First-principles data

1. hexagonal La2O3 (P-3m1), Si on La's site next to a vacancy of La, charge -1, spin 1/2, about C1 symmetry, nucleus: La with 7 O at 2.35 to 2.67 Å, 2.49 Å from the atom with the most spin, mean of 2 alike: PBEsol on HSE06 geometries (remark: this charge is never the stable one; the isotropic part lacks core polarization) isotropic part of the ¹³⁹La hyperfine tensor -26.1 MHz, axial component T of the ¹³⁹La A-tensor (A∥ = a_iso + 2T) 2.26 MHz